SnV₂S₆ (space group C2/m), treated as non-magnetic / LDA / calculated band gap: 0.00 eV
La₂AsBi (space group R3̄m) / r2SCAN / volume: 33.1 Å³ per atom
MgCrMn₂B₄ (space group Pmmm) / HSE06 / calculated band gap: 0.00 eV
ScTaMoIr (space group F-43m) / HSE06 / elastic constant C44: 77.12 GPa / Poisson's ratio (Hill average): 0.311 / longitudinal speed of sound in a polycrystal: 5.109 km/s / transverse speed of sound in a polycrystal: 2.676 km/s / elastic Debye temperature: 351.0 K
CoAu₂In₂ (space group P3m1) / HSEsol / net magnetic moment: 0.39 μB per atom
K₂Ag₂TiSe₄ (space group C222) / rSCAN / volume: 27.9 Å³ per atom
full-Heusler FeCo₂Ga, at 6 GPa / PBEsol / elastic Debye temperature: 506.4 K
Ta4AuC2As (space group P-6m2) / PBEsol / volume: 14.3 Å³ per atom